crystal & space group & system & experiment & theory & remark & result \\
\hline
RhPdAs & - & (100) film, about 8 Å thick (on the ordered crystal's own axes), with Cu for the outermost Rh & - & PBEsol+DMFT & - & highest long-lived on-site d-electron moment in the paramagnetic (PM) phase 0.058 Bohr magnetons; largest instantaneous d-shell moment m_inst 1.197 Bohr magnetons; mass enhancement m*/m 1.050 \\
Cr2Ti2N3 & Fmmm & - & - & PBEsol+DMFT & - & highest long-lived on-site d-electron moment in the paramagnetic (PM) phase 1.186 Bohr magnetons; largest instantaneous d-shell moment m_inst 2.273 Bohr magnetons; mass enhancement m*/m 2.291 \\
NiAs-type titanium(II) sulfide & - & C dopant on a S site (C_S), 1 in every 18 substituted & - & optB88-vdW & doubtful: it includes the strain energy of another functional's geometry & energy of substitution 2.56 eV \\
(001) Pb8Te surface & I4/mmm & slab thickness = 10.0 Å & - & DFT-PBEsol & - & electronic density of states near the Fermi level (within about 0.2 eV) 0.520 states/eV per atom \\
zinc(II) selenide (ZnSe) & P4_2/mnm & (100)-oriented surface, slab thickness = 10.3 Å & ZnSe (F-43m): electron affinity 4.09 eV (300 K) & HSEsol & - & E_vac − E_CBM 3.62 eV \\
(001) rock salt tantalum monocarbide surface & - & slab thickness = 8.9 Å & - & DFT (LDA) & - & electronic density of states near the Fermi level (within about 0.2 eV) 0.309 states/eV per atom \\
Ag3Zr2 & I4/mmm & Sc dopant on a Zr site (Sc_Zr), 1 in every 10 substituted & - & DFT-r2SCAN & - & energy of substitution -0.25 eV \\
InCuSi2O6 & R3 & Ag dopant on a Cu site (Ag_Cu), 1 in every 4 substituted & - & DFT-HSE06 & doubtful: it includes the strain energy of another functional's geometry & energy of substitution 1.04 eV \\
alpha-bismuth & - & substitutional Ag impurity (Ag_Bi), 1 in every 32 substituted & - & DFT-r2SCAN & - & electronic density of states near the Fermi level (within about 0.4 eV) 0.273 states/eV per atom \\
(100) TiZnBaSe4 surface & P4/nbm & slab thickness = 12.2 Å & - & DFT-r2SCAN & - & E_vac − E_CBM 4.11 eV \\
Pt5Rh5Nb2 & C2/m & - & - & HISS & - & calculated Eg 0.00 eV \\
AuNaSe2 & P2_1/c & - & - & rMS-RPBEl & doubtful: it includes the strain energy of another functional's geometry & ΔHf -0.50 eV atom⁻¹ \\
GaInCdO4 & Cm & H dopant on an O site (H_O) (next to 2 Cd, 1 Ga and 1 In), 1 in every 16 substituted & - & DFT-PBEsol & - & calculated largest gap near EF 0.647 eV; calculated energy gap between occupied and unoccupied states 0.000 eV \\
ordered Sb2Se0.5Te2.5 & P2/m & - & - & r2SCAN+D4 & - & threshold energy for strong absorption (10 per micrometer) 0.953 eV; reflectivity R(λ = 589 nm) 65.36 %; index of refraction n for 589 nm light 5.379; imaginary part of the refractive index at 589 nm 4.627; index of refraction n for 193 nm light 1.135; imaginary part of the refractive index at 193 nm 1.220 \\
AlNiLa3S7 & P6_3 & - & - & DFT-PBEsol & not the ground state & largest local magnetic moment (spin contribution) 1.192 Bohr magnetons \\
ordered Hf0.5Ti0.5PtSe4 & - & Al dopant on a Pt site (Al_Pt) (site 1 of 2) in a sheet, 1 in every 4 substituted & - & AM05 & - & work function φ 5.48 eV \\
thallium arsenic selenide (Tl3AsSe3) & R3m & neutral vacant As site (Va_As), 28-atom simulation cell & undoped Tl3AsSe3 (R3m): band gap 1.3 eV & DFT-r2SCAN & - & calculated largest gap near EF 0.878 eV; calculated energy gap between occupied and unoccupied states 0.000 eV \\
CuMgCa & P4/nmm & - & - & DFT-PBEsol & - & mean atomic volume 22.5 Å^3/atom \\
(001) RuAsSe surface & P2_1/c & slab thickness = 5.7 Å & - & DFT-HSE06 & doubtful: it includes the strain energy of another functional's geometry & E_surf 0.92 J m⁻² \\
W3CrTa4N4 & I4mm & - & - & DFT-r2SCAN & - & incompressibility 333 GPa \\
(101) Co5Mn surface & P4/mmm & slab thickness = 4.7 Å & - & DFT-HSE06 & - & electronic density of states near the Fermi level (within about 0.2 eV) 0.201 states/eV per atom; spin polarization near EF 19.29 %; largest local magnetic moment (spin contribution) 4.053 Bohr magnetons \\
Sn2Hf3S7Se3 & P3m1 & Sb dopant on a Se site (Sb_Se) (site 3 of 3), 1 in every 9 substituted & - & r2SCAN+D3(BJ) & - & lattice parameter a 3.685 Å; cell length c 30.37 Å; average bond length at the dopant site (3 nearest neighbors) 2.876 Å; relative change in volume per atom 0.778 % \\
Ga4Al3N7 & Cm & neutral Al-on-Ga antisite (site 4 of 4), 28-atom cell & - & HISS & - & calculated largest gap near EF 5.006 eV; calculated energy gap between occupied and unoccupied states 5.006 eV \\
α-V2O5 & Pmmn & As substituting for V, 6.25% As & - & DFT-r2SCAN & - & lattice parameter a 3.542 Å; unit-cell parameter b 11.47 Å; cell length c 4.372 Å; average bond length at the dopant site (5 nearest neighbors) 1.795 Å; relative change in volume per atom -0.406 % \\